First-principles data

PET-OMAD-S (machine-learned potential) gives CrB-type SrSi (under biaxial strain of -1.2% in the (100) plane) an elastic strain energy of 2.037 meV atom⁻¹ and a half-trace of the in-plane stress tensor (compression negative) of -1.081 GPa.

revPBE+D3(BJ) gives Sn3Si2Ge5 [R3m] (-0.8% uniaxial strain along [0001]) a DOS within ~0.2 eV of EF of 0.058 states/eV per atom.